Compound & Space group & System & Functional & Result \\
\hline
Te₂Se₃Br & P1̄, #2 & - & r2SCAN+rVV10 & density 5.00 g/cm³; energy above competing phases 40 meV/atom; cohesive energy 2.49 eV/atom \\
K2TiO3 & Cmcm & - & r2SCAN meta-GGA & volume 15.8 Å³/atom \\
PrGeO & R3̄m, #166 & - & r2SCAN meta-GGA & energy of formation -2.26 eV/atom \\
cubic NiP₂ & Pa3̄, #205 & - & r2SCAN meta-GGA & net moment 0.00 μB/atom \\
Rb₂Zn₂O₃ & P2₁/c, #14 & - & r2SCAN meta-GGA & static permittivity 10.8 \\
Zr₄BN₂ & C2/m, #12 & - & r2SCAN meta-GGA & bulk modulus 171 GPa \\
Sr₂Pd₄P₃ & I4̄m2, #119 & - & r2SCAN meta-GGA & density 6.72 g/cm³; energy above competing phases -15 meV/atom; cohesive energy 4.32 eV/atom; states at Fermi level 0.35 per eV per atom \\
Cu₃As & Pm3̄m, #221 & (111) facet & r2SCAN meta-GGA & work function 4.68 eV \\
Tl₆Te₃S & C2/m, #12 & (010) facet & r2SCAN+rVV10 & surface energy 0.31 J/m2 \\
Sc₄Mg₃Cu & P4/mmm, #123 & (110) facet & r2SCAN meta-GGA & surface energy 1.18 J/m2 \\
Ca₆MnO₈ & Fm3̄m, #225 & - & r2SCAN meta-GGA & largest atomic moment 2.63 μB; magnetisation 0.00 T; lead of parallel spins over the best other order -1 meV per magnetic atom \\
LiNbO3-type MgTiO₃ & R3c, #161 & - & r2SCAN meta-GGA & lattice thermal conductivity in its best direction at 300 K by the Boltzmann equation in r2SCAN 12.72 W/(m K) \\